Compound & Symmetry & System & Functional & Direction-averaged surface stress (tensile positive) [N/m] \\
\hline
(310) Nb5Sb4 surface & I4/m, #87 & terminated by Sb (out of NbSb), with Nb, Sb, Nb (out of NbSb) and Nb beneath & DFT (r2SCAN) & 0.3 \\